β-Si3N4(0001) with 6.0 F and 6.0 NH per nm², surface Si atom (bonded to 3 N, and to C of the adsorbate; 1.2 Å below the adsorbate-free surface's top heavy atom) beside reacted AlMe2(OiPr) (split into C4H10AlFO (with F from the slab, on F) and CH3 (on Si)), surface coverage 0.67 nm⁻² | r2SCAN+rVV10 (remark: other products may be lower) | shortest bond length Si-N: 1.71 Å | longest bond length Si-N: 1.75 Å | bond length Si-C (to the adsorbate): 1.85 Å
reaction ZnH(g) → Zn(g) + H(g) | ωB97M-V//ωB97X-D3(BJ) (remark: not checked against measurements) | bond dissociation energy at 0 K: 0.90 eV
cubic aluminum (Al) (Fm-3m), vacancy-mediated jump of one Pt solute atom into an adjacent vacant Al site, jump vector (0, 0.5, 0.5) in fractional coordinates, jump length 2.83 Å | LAK + a wind-force scattering model (remark: the same calculation in r2SCAN missed its lab check) | electron-wind coefficient K, the wind's effective charge times the resistivity (negative if pushed along the electron flow) (current along the jump): -375 μΩ cm
atomic O on Br-precovered Mo(110) (6.2 Br/nm²), simulation cell of 1.12 nm² in the surface plane | rev-vdW-DF2 | shortest bond from adsorbate O to surface Mo: 2.05 Å
Si(100)-(2×1):Cl with one Cl per dimer Si atom, one impact of a neutral 25 eV Ar atom, incident along the normal, aimed at a point 0.1 Å from the highest Si atom, on a line that passes 0.75 Å from Cl 1.9 Å above the top and 0.10 Å from Si at the top, slab at 0 K, depths below the host's highest atom, negative above it | r2SCAN molecular dynamics (remark: one trajectory, not a mean) | depth of the projectile (at 1.2 fs): -5.51 Å | depth of the projectile (at 7.1 fs): -4.86 Å | depth of the projectile (at 13 fs): -4.21 Å | depth of the projectile (at 19.3 fs): -3.57 Å | depth of the projectile (at 23.8 fs): -3.20 Å | depth of the projectile (at 29.6 fs): -2.89 Å
the second transition state in the aqueous cleavage of the Si-O bond of Si(OSiH3)2(OH)-OSiH3 (a cluster model of SiO2) by water (helped by H2SO4), 3 further explicit waters, etchant at 1 mol/L, its parts already together, associative path; at this point: H transfer | ωB97M-V/SMD//B3LYP-D4 | Si-O Wiberg bond order (bond to the leaving group): 0.46 | intrinsic atomic orbital charge on the central Si: 1.88 e | intrinsic atomic orbital charge on the leaving O: -0.90 e
gaseous AsN, name: arsenic mononitride | binary-encounter-Bethe (BEB) theory on Hartree-Fock orbitals with an ωB97M-V threshold (remark: not checked against measurements) | peak total electron-impact ionization cross section: 5.27 Å² | electron energy at the peak of the ionization cross section: 67 eV
OH_ads → H_ads + O_ads on the (10-15) surface of ruthenium | harmonic transition-state theory on RPBE//rev-vdW-DF2 | log10 of the forward rate constant in s⁻¹ (200 °C): 4.0 | log10 of the forward rate constant in s⁻¹ (300 °C): 5.6 | log10 of the forward rate constant in s⁻¹ (400 °C): 6.7 | log10 of the backward rate constant in s⁻¹ (300 °C, per site at unit coverages): 2.0
4H-silicon carbide, B(C)-O(i) associate, 4H polytype, charge +1, Cs symmetry, atom: the defect's O, with 1 B and 2 Si as neighbours | r2SCAN | on-site force constant (stiffest axis, with all other atoms held): 41.0 eV/Å² | on-site force constant (middle axis, with all other atoms held): 23.2 eV/Å² | on-site force constant (softest axis, with all other atoms held): 5.48 eV/Å²
α-cristobalite SiO2(101) slab with single (Q3) silanols at a coverage of 4.9 nm⁻², C atom (in C10H10ClHf; bonded to H, 2 C and Hf; one of 10 alike) of the adsorbed product of the step O-H* + HfCp2Cl2 → O-Hf(C5H5)2Cl* + HCl, surface coverage 0.61 nm⁻² | PBEsol ΔSCF on r2SCAN+rVV10 geometries (remark: its lab check passed, but had no case like this; the product may have lower forms) | core-level C 1s binding energy (from the vacuum level of the adsorbate-free surface, calibrated to one measured line): 290.62 eV
gaseous WCl3, name: tungsten trichloride | ωB97M-V without VV10//ωB97X-D3(BJ) | dipole moment: 0.00 D
Ge(111), with one H on each top Ge atom, etch step (*Ge)3GeH + HF(g) + HF(g) → (*Ge)3GeF + HF(g) + H2(g) (HF replacing H, with a second HF as the proton's relay), 1.25 nm² cell | r2SCAN+rVV10 (remark: this method missed its lab check on barriers) | activation barrier (from the adsorbed state): 1.19 eV | transition-state energy (relative to the separated reactants): 0.62 eV | reverse barrier (from the adsorbed products): 1.52 eV
SiClI3 adsorbed on Si-terminated ZrSi2(021) (axes c < a < b) | detailed balance with unit sticking on rev-vdW-DF2 (remark: this method missed its lab check on binding energies; some starts fell apart, so it may be short-lived) | log10 of the desorption rate constant in s⁻¹ (200 °C): 7.4 | log10 of the desorption rate constant in s⁻¹ (300 °C): 8.9 | log10 of the desorption rate constant in s⁻¹ (400 °C): 9.9
ZrO2 + 6.25 at.% Al (cation basis), orthorhombic Pbca, antipolar, with 1.56% of O sites empty to balance the dopant charge, in-plane cell vectors of the polar phase's (111) plane scaled by 0% biaxial strain, own orientation of lowest energy, one special quasi-random Zr30Al2O63 cell | r2SCAN (remark: not checked against measurements) | shortest edge of the pseudocubic cell: 5.059 Å | middle edge of the pseudocubic cell: 5.092 Å | longest edge of the pseudocubic cell: 5.248 Å
freestanding ZrO2 membrane with (001) faces and 6 cation layers, derived from the antipolar orthorhombic Pbca polymorph, bare slab, Miller indices for a 10.1 × 5.3 × 5.1 Å cell | PBEsol on r2SCAN+rVV10 geometries (remark: not checked against measurements) | surface energy (mean of both faces): 1.68 J/m2 | energy relative to the bulk monoclinic (P21/c) phase: 504.6 meV per cation | energy of the crystal that it was cut from relative to the bulk monoclinic (P21/c) phase: 41.0 meV per cation | magnitude of the difference between its faces' vacuum levels: 0.00 eV
perovskite SrTiO3 with 2 substitutional Nd_Sr and 1 V_Sr in 4 formula units, Cm symmetry, lowest in energy of the configurations tested, zero-stress cell, axes a_pc ≤ b_pc ≤ c_pc, single domain at constant strain and 0 K | r2SCAN+rVV10 with PBEsol's Born charges and ε∞ (remark: this method missed its lab check; a very soft mode makes the permittivity uncertain along one axis; functionals disagree over twofold along one direction; the cell is polar, so this may be a frozen ferroelectric's response; omits the quantum motion that keeps real SrTiO3 non-polar) | mean static permittivity: 185 | static permittivity along a: 328 | static permittivity along b: 106 | static permittivity along c: 122